We ran DD-PBE0 on HSE06 geometries on Al on Ga's site next to Mn on Ga's site in wurtzite GaN (P63mc) (charge 0, spin 2, about Cs symmetry, nucleus: Mn with 4 N at 1.95 to 2.02 Å, part of the defect and with the most spin) (remark: transition-metal guests' couplings missed their lab check; the orbital term is left out, and may be large) and found that its ⁵⁵Mn Fermi contact parameter is -95.7 MHz and its ⁵⁵Mn anisotropic hyperfine coupling b (A∥ = a + 2b) is 19.9 MHz.